Within rev-vdW-DF2, the band of the skeletal bend at Si bonded to three F and two Ru (mixed with the symmetric Ru-Si stretch of Si bonded to three F and two Ru; the higher in wavenumber of 2 such; one mode per cell) at the reacting site before the step F* + SiF3* → SiF4 (earlier: SiF4 dissociates at its bond to F) on bare Ru(0001) (1.0 nm² cell) (remark: not checked against measurements) is found to have an IR band intensity per simulation cell (electric field along the surface normal) of 36 km/mol.

The band of the Si-O stretch of O bonded to Hf and Si (mixed with the Hf-O stretch of O bonded to Hf and Si; one mode per cell) at the reacting site after the step O-H* + HfCl4 → O-HfCl3* + HCl on α-quartz SiO2(0001) covered with geminal silanols at a density of 9.7 nm⁻² (1.4 nm² cell) was studied in rev-vdW-DF2 (remark: not checked against measurements; the product may have lower forms), where its IR band intensity per simulation cell (electric field along the surface normal) equals 190 km/mol.